First-principles data

* HfPtS3Se, P substituting for Se in a sheet, 16.7% P: PBEsol (remark: doubtful) electron affinity 5.53 eV
* Ag2SnTe3 in Cmc21, (110) surface, 6.7 Å film: HSE06 electron affinity 4.09 eV
* RbTlI2(10-10) in R-3m, rhombohedral, 4.3 Å thick: optB88-vdW electron affinity 3.65 eV
* Mo2S2SeTe, freestanding sheet: HSE06 (remark: doubtful) electron affinity 3.59 eV
* Li2CaI4(110) in C2/m, monoclinic, 17.3 Å thick: HSE12s electron affinity 2.25 eV
* In5NP2Sb2(11-20) in R3m, rhombohedral, 4.2 Å thick: r²SCAN electron affinity 3.66 eV
* Cd2SSe(11-20) in P3m1, trigonal, 8.4 Å thick: LDA electron affinity 4.49 eV
* MgCuInTe3(010) in Cm, monoclinic, 6.6 Å thick: MS0 electron affinity 3.96 eV